First-principles data

We ran PET-MAD-S 1.6 (machine-learned potential) on the (111) face of Ta (tantalum metal) in #229 (10.5-Å-thick slab) and found that its surface energy is 2.99 J/m2. In the lab, Ta (bcc, Im-3m) shows a mean surface energy of 2.8 J/m².

When In<sub>3</sub>PAsSb (010) in #44 (4.4-Å-thick slab) is calculated with PBEsol, the surface energy is 0.44 J/m2.

When Zn<sub>3</sub>Cd<sub>2</sub>S<sub>4</sub>Se (11-20) in #160 (4.0-Å-thick slab) is calculated with LDA (remark: doubtful: it includes the strain energy of another functional's geometry), the surface energy is 0.48 J/m2.

We ran PBEsol on the (110) surface of Li4CaN2 in I41/amd (5.3 Å film) and found that its surface energy is 1.37 J/m2.